DFT results

r2SCAN molecular dynamics gives the recoil ejection of Si from the surface of restructured model of amorphous Si3N4 containing NH2 and NH (single recoil event of 19.35 eV, Si knocked outward at 0° to the surface normal, starting 3.29 Å below the highest atom, 4 Si-N bonds to the substrate, 1.16 nm² supercell at 0 K) (remark: a learned potential made the glass) an outward normal displacement of Si at t = 4.81 fs of 0.54 Å, an outward normal displacement of Si at t = 10.4 fs of 1.06 Å, an outward normal displacement of Si at t = 16.51 fs of 1.59 Å, an outward normal displacement of Si at t = 21.97 fs of 2.02 Å, an outward normal displacement of Si at t = 29.17 fs of 2.54 Å and an outward normal displacement of Si at t = 37.57 fs of 3.06 Å.